Simulation summary

- Si: the Si(001) surface with 1 N, 2 O and 2 H added, structure 7cbcbe: PBEsol energy from the start -0.78 eV